DFT results

compound & space group & case & theory & remark & result \\
\hline
an As vacancy with added 2 F near the interface of Al2O3 on As-terminated GaAs(001) & - & 0.7 Å into the GaAs from interface 1, the upper As-terminated (001) face of GaAs against Al2O3 & r2SCAN meta-GGA & one site in one model; a metastable level in HSE06; the same calculation in HSE06 missed its lab check & thermodynamic charge-state transition energy (0/-1) from the valence band top of GaAs 0.47 eV \\
amorphous In-Ga-Zn oxide (In:Ga:Zn = 1:3:6) & - & Zn atom (bonded to 4 O; 3.37 Å from the defect) at an O vacancy (charge 0; the missing O was bonded to 1 Ga and 2 Zn; nearest metals Zn at 1.3 Å, Ga at 1.6 Å, Ga at 2.8 Å, Zn at 2.9 Å and Zn at 3.4 Å) & HSE06 on r2SCAN geometries & such values missed their lab check; a learned potential made the glass & ⁶⁷Zn quadrupolar coupling constant C_Q 18.3 MHz \\
aqueous conversion of [Cu(C4H2O4)(H2O)2]⁻ (T-shaped, singlet, ligand bound by 1 carboxyl O) to [Cu(C4H3O4)(OH)]⁻ (linear, singlet, ligand bound by 1 carboxyl O, protonated at carboxyl O) & - & balanced by liquid water; ligand, in any protonation state: maleate & LC-ωPBE-D3(BJ)/SMD//B3LYP-D4 with no outer waters & not checked against measurements & standard ΔG at 25 °C -5.1 kJ mol⁻¹ \\
TiAl3 & I4/mmm & interstitial I, I takes a site of Al and pushes that atom out, under 1 bar each of HI and H2, if no compound forms & RPBE on rescaled r2SCAN geometries & not checked against measurements; the lowest interstitial has a host atom off its site, which may take a high barrier to reach; a lower, broken-up form of the interstitial isn't counted & base-10 logarithm of the solid solubility of iodine at 100 °C in atoms per matrix atom -76.4; base-10 logarithm of the solid solubility of iodine at 400 °C in atoms per matrix atom -44.7; base-10 logarithm of the solid solubility of iodine at 800 °C in atoms per matrix atom -29.9 \\
H_i near the interface of In$_{0.5}$Ga$_{0.5}$P grown pseudomorphically on GaAs(001) & - & 7.1 Å into the GaAs from interface 1, bonded to 1 As + 1 Ga at charge +1, bonded to 1 Ga at charge -1 & HSE06 hybrid DFT & one site in one model & net magnetic moment (spin only) in charge state +1 0.00 Bohr magnetons; nearest-neighbour distance of the H atom (H–As), q = +1 1.528 Å; IAO charge of the H atom, charge state +1 -0.05 e \\
Ba-substituted polar orthorhombic ZrO$_2$ with Ba on 6.25% of cation sites and 3.12% of the O sites vacant to compensate it & - & clamped to the polar phase's (001) plane at +2% biaxial strain, in its own lowest orientation, one quasi-random Zr30Ba2O62 cell & r2SCAN meta-GGA & not checked against measurements & energy relative to the polar orthorhombic Pca2_1 film -16.9 meV per formula unit \\
sapphire (alumina) & - & carbon substitutional on aluminum neighboring a calcium substitutional on aluminum (CAl–CaAl), charge +1, spin 1/2, about C1 symmetry, nucleus: Al with 6 O at 1.80 to 2.00 Å, 1.8 Å from the atom with the most spin & r2SCAN on HSE06 geometries & a lower, rearranged state exists & aluminum-27 nuclear quadrupole coupling eQV_zz/h -6.09 MHz; atomic spin population (Voronoi partitioning) -0.004 electrons \\
Ir(111) (clean surface) & - & ordered monolayer of the thiol C7H8S (R-SH → RS* + ½ H2, R = benzyl), 4.49 molecules per nm², 2 per cell & r2SCAN+rVV10 on rev-vdW-DF2 geometries & this kind of calculation missed its lab check; such changes were mostly too negative & work function shift ΔΦ on coating -1.99 eV \\
monoclinic HfO$_2$($\bar{1}$11) with hydroxyl coverages of 2.3 OH/nm² (terminal) and 2.3 OH/nm² (bridging) & - & reaction O-H* + Mn(iPr-amd)2 → O-Mn(iPr-amd)* + HiPr-amd (first ligand exchange; iPr-amd = N,N'-diisopropylacetamidinato), 1.31 nm² cell & HSE06-D3(BJ)//r2SCAN+rVV10 & not checked against measurements & E$_{ads}$ before reaction (negative = bound) -2.31 eV; net reaction energy including product desorption, from separated reactants to separated products -1.20 eV; ΔE$_{rxn}$ from the separated reactants to the separated products, at the most favourable site found -1.42 eV; energy of the adsorbed products relative to the separated reactants, before desorption -2.24 eV; desorption energy of the gas-phase product 1.04 eV \\
β-gallium oxide & - & carbon substitutional on oxygen neighboring an oxygen vacancy defect (CO–VO), on the O site with 3 Ga neighbours at a mean 1.91 Å and the O site with 4 Ga neighbours at a mean 2.01 Å, net spin 1 μB at charge +1 and 0 μB at charge 0, in a metastable form at charge +1 & HISS + one-dimensional multiphonon theory with HSE06 coupling & one charge is never the lowest (negative U); other routes probably dominate; depends on where the coupling is taken; such values missed their lab check badly, and real capture can be far faster & direct MPE electron capture cross section at room temperature (initial charge +1) 5e-17 cm² \\
NH$_2$O⁻-mediated Ge–Si bond scission in the SiGe model cluster GeH(SiH$_3$)$_2$-SiH$_3$ in water & - & 3 further explicit waters, etchant at 1 mol/L, direct path with no adduct & PBE0-D3(BJ)/SMD//B3LYP-D4 & this method missed its lab check; the change with temperature is unreliable; ωB97M-V's barriers for Ge and SiGe are far above those from measured etch rates & per-bond log10 TST rate (rate in s⁻¹) for 1 M etchant at T = 80 °C -9.5 \\
amorphous In-Ga-Zn oxide (In:Ga:Zn = 4:1:1) & - & In atom (bonded to 6 O; 3.60 Å from the defect) at an O vacancy holding one H (charge -1; as H on metal; the missing O was bonded to 3 In; nearest metals In at 1.4 Å, In at 2.2 Å, In at 2.6 Å, In at 3.6 Å and Ga at 3.8 Å) & HSE06 on r2SCAN geometries & such values missed their lab check, which had only other elements; a learned potential made the glass; metals trap two of the electrons, and in HSE06 such forms are almost never as stable as charge +1; includes a lasting rearrangement of the glass & QCC C_Q for In-115 207 MHz \\
(0001)-oriented wurtzite Zn$_{0.67}$Mg$_{0.33}$O between short-circuited aluminum-terminated CoAl(001) electrodes & - & 8 cation planes thick, ordered alloy with zigzag chains of the rarer cation, CsCl-type CoAl strained to fit the film, single domain, at the interface that the polarization points away from & r2SCAN+rVV10 & not checked against measurements; an interface reacted & areal number density of film Mg to electrode Al contacts 8.6 per nm²; shortest contact distance between film Mg and electrode Al atoms 3.01 Å; average length of interfacial contacts between Mg atoms of the film and Al atoms of the electrode 3.08 Å \\
reaction CoCp2* + O* → Co(Cp)* + cyclo[CH(O)CHCHCHCH]* on Co(0001) & - & - & RPBE//rev-vdW-DF2 & only an estimate, as no saddle converged & reaction barrier referenced to the separately adsorbed reactants 1.71 eV \\
diffusion of the pair of substitutional O and a vacancy on N sites along the Σ5 (310)[001] symmetric tilt grain boundary in rock-salt TiN & - & - & DFT (PBEsol) & not checked against measurements & migration barrier along [001] 3.23 eV; migration barrier along [1$\bar{3}$0] 2.82 eV; migration barrier along the easiest direction, referenced to bulk -0.54 eV; migration barrier in the easiest direction minus the bulk's, plus the segregation energy -1.58 eV \\
HZO & Pc & carbon substitutional on oxygen neighboring a tantalum substitutional on hafnium (CO–TaHf), polar orthorhombic phase, Hf and Zr in alternate (001) planes, charge -1, on the O site with 2 Hf at 2.12 to 2.24 Å and 2 Zr at 2.15 to 2.26 Å, atom: Hf with 6 O at 2.12 to 2.27 Å and 1 C at 2.22 Å, 2.2 Å from the defect & PBEsol ΔSCF on r2SCAN geometries & such values missed their lab check, which had only other elements; the frozen core may make Hf's shifts 10 to 20% too large & Hf 4f XPS chemical shift relative to the defect-free host -0.61 eV \\
aluminum arsenide & F$\bar{4}$3m & under a constant hydrostatic tension of 2 GPa, in tension along [100], other stresses relaxed, stress and strain counted from the hydrostatic state & DFT (PBEsol) & - & σ$_{true}$ at 15% tensile strain 12.5 GPa; σ$_{true}$ at 17.5% tensile strain 14.5 GPa; σ$_{true}$ at 20% tensile strain 16.3 GPa; σ$_{true}$ at 22.5% tensile strain 17.9 GPa; σ$_{true}$ at 25% tensile strain 19.2 GPa; σ$_{true}$ at 27.5% tensile strain 20.1 GPa \\
the reaction CH2CHC* → CHCHC* + H* on Si/Ti-terminated Ti5Si3(0001) & - & - & r2SCAN+rVV10//rev-vdW-DF2 & not checked against measurements; run without spin, with rev-vdW-DF2's change with spin added; the program warned about an electronic state & ΔE$_r$ (each adsorbed species calculated separately) -1.45 eV \\
otherwise H-terminated diamond (110) surface & - & reaction C2H4(g) → C2H4* (addition to dangling bonds; one C atom bonds to the bare site) at a bare C atom, a neighbouring C bears H, 1.07 nm² cell & rev-vdW-DF2//r2SCAN+rVV10 & r2SCAN+rVV10 missed its lab check on barriers & energy barrier measured from the adsorbed state 0.53 eV; saddle-point energy relative to the separated reactants 0.32 eV; ΔE‡_rev 0.28 eV; overall activation energy, largest rise from any state to a later one 0.53 eV \\
C–H-terminated 4H-SiC(000$\bar{1}$) (one H on each outermost C) & - & recoil ejection of Si from the surface, kick along the outward normal to the Si atom, which has 4 Si-C bonds to the surface and lies 1.70 Å below the highest atom, 0.98 nm² cell at 0 K, one trajectory after a recoil of 17.81 eV & r2SCAN molecular dynamics & - & max. Si restoring force 6.82 eV/Å; silicon height increase Δh at peak force 0.63 Å; outgoing angle θ$_{out}$ measured from the normal as the Si gets clear of the surface 23 deg; in-plane kinetic energy of Si on leaving the surface 0.05 eV; kinetic energy E$_k$ of the slab as the silicon atom comes free of the surface 2.35 eV; largest displacement of any substrate atom when the silicon atom breaks free of the surface 1.61 Å \\
amorphous SiOCN with 11 at.% H (Si$_{40}$O$_{40}$N$_{18}$C$_{10}$H$_{14}$ model) & - & reaction Si-O + CH3OH → Si-OCH3 + H-O of one molecule with one Si-O bond, at one 1.6 Å bond picked as typical, with the attacked Si bonded to 3 O and 1 C, and the leaving O to 2 Si at an angle of 120° to the bond & r2SCAN on r2SCAN+rVV10 geometries & not checked against measurements; the glass is a bond-switching model & energy of the molecular precursor state relative to the gas-phase molecule plus the empty glass -0.45 eV \\
PtAl & P2$_1$3 & substrate-free layer, 1.22 nm thick, parallel to the (100) plane, 10 atomic layers, both faces Al/Pt-terminated and cut 0.92 Å above the next Al/Pt layer, with 4.2 O atoms/nm² adsorbed in an ordered layer on the top face, 300 K, current along the less conductive in-plane <100> axis & PBEsol on rescaled r2SCAN geometries & not checked against measurements & Sharvin conductance per width G$_{Sh}$/W at a Fermi-level offset of -0.2 eV 4.56 G₀/nm; Sharvin conductance per width G$_{Sh}$/W at a Fermi-level offset of -0.1 eV 4.16 G₀/nm; Sharvin conductance per width G$_{Sh}$/W at a Fermi-level offset of +0.1 eV 2.97 G₀/nm; Sharvin conductance per width G$_{Sh}$/W at a Fermi-level offset of +0.2 eV 3.16 G₀/nm \\
amorphous Ga-Zn-O with Ga:Zn = 1:1 & - & Zn atom (neighbours O at 1.92, 1.99 and 2.04 Å; nearest metal Ga at 2.54 Å; 1.7 Å from the defect) at an O vacancy with one H 2.5 Å away (charge 0; as H on metal; the missing O was bonded to 1 Ga and 2 Zn; the metals nearest to the vacant site are Ga at 1.6 Å, Zn at 1.7 Å, Zn at 2.3 Å, Ga at 3.2 Å and Ga at 3.4 Å) & LAK on r2SCAN geometries & not checked against measurements; a learned potential made the glass; the isotropic part lacks core polarization; this form is never the stable one in HSE06 & isotropic HFCC of ⁶⁷Zn 361 MHz; smallest-magnitude ⁶⁷Zn A-tensor principal component 346 MHz; intermediate-magnitude principal value of the ⁶⁷Zn hyperfine tensor 349 MHz; largest-magnitude principal value of the ⁶⁷Zn hyperfine tensor 387 MHz \\
Si–Ge bond cleavage in SiH$_2$(GeH$_3$)-GeH$_3$ (a cluster model of SiGe) by HF in aqueous solution & - & 1 further explicit water, etchant at 1 mol/L, associative path & B3LYP-D4/C-PCM & this method missed its lab check; ωB97M-V's barriers for Ge and SiGe are far above those from measured etch rates & ΔG at 25 °C from the lower to the upper of the two points defining the ωB97M-V barrier 154.4 kJ mol⁻¹ \\
amorphous InGaZnO4 (cooled at 3 K/ps) & - & O atom (bonded to 2 In and 2 Zn; to 1 In and 3 Zn without the defect; 2.34 Å from the defect) at an O vacancy (charge +2; the missing O was bonded to 2 In and 2 Zn; nearest metals Zn at 2.1 Å, In at 2.2 Å, In at 2.3 Å, Zn at 2.5 Å and Ga at 2.7 Å) & r2SCAN meta-GGA & such values missed their lab check; a learned potential made the glass; includes a lasting rearrangement of the glass & oxygen-17 quadrupolar coupling C_Q 1.87 MHz; asymmetry η$_Q$ of the quadrupole coupling tensor 0.78 \\
aluminum nitride & - & oxygen substitutional on nitrogen neighboring a titanium substitutional on aluminum (ON–TiAl), charge 0, spin 1, about Cs symmetry, nucleus: Al with 4 N at 1.84 to 1.91 Å, 3.15 Å from the atom with the most spin, mean of 2 alike & DD-PBE0 on HSE06 geometries & the sign means little, as η is near 1 & aluminum-27 nuclear quadrupole coupling eQV_zz/h -3.44 MHz \\
1T-hafnium disulfide & - & rhenium substitutional on hafnium (ReHf), with the pure elements as reservoirs & r2SCAN+rVV10 with HSE06 band edges & not checked against measurements & formation energy with the Fermi level at midgap 4.87 eV; defect charge state q (E$_F$ at midgap) 0.00 e \\
copper & Fm$\bar{3}$m & ordered alloy with cadmium at a site fraction x = 1/16 on the copper sublattice, neutral Cu15Cd cell of symmetry Im-3m & RPBE & - & mean a-axis lattice parameter in terms of the host cell 3.729 Å \\
gallium nitride & - & platinum substitutional on gallium (PtGa), charge +1, spin 1, about Cs symmetry, nucleus: Pt with 4 N at 1.99 to 2.11 Å, part of the defect and with the most spin & PBEsol on HSE06 geometries & transition-metal guests' couplings missed their lab check; the ground state is unsure; much of the isotropic part may be the PAW potential's error; the orbital term is left out, and may be large & A$_{iso}$(¹⁹⁵Pt) -570 MHz \\
Rh(111) (clean surface) & - & ordered monolayer of the phosphonic acid C6H2F5O3P (R-PO(OH)2 → RPO3H* + ½ H2, R = pentafluorophenyl), 2.68 molecules per nm², 1 per cell & rev-vdW-DF2 & this kind of calculation missed its lab check & d$_{SAM}$ (top uncoated-surface atom to top adsorbate atom, excl. H) 8.7 Å \\
interstitial O at the interface between SiO$_2$ and Si$_{0.75}$Ge$_{0.25}$(001) strained to the Si lattice & - & 1.7 Å into the Si0.75Ge0.25 from interface 1, bonded to 3 Si at charge +2, bonded to 2 Si at charge 0 & HISS & one site in one model; its rebonding leaves an atom further out short of a bond; the same calculation in HSE06 missed its lab check & U_eff (q = +1) -1.58 eV \\
F diffusion along the Σ17 (530)[001] symmetric tilt grain boundary in bcc Mo & - & - & r2SCAN meta-GGA & this method missed its lab check & E$_m$ of interstitial F along [001] 0.80 eV; E$_m$ of interstitial F along [3$\bar{5}$0] 1.46 eV \\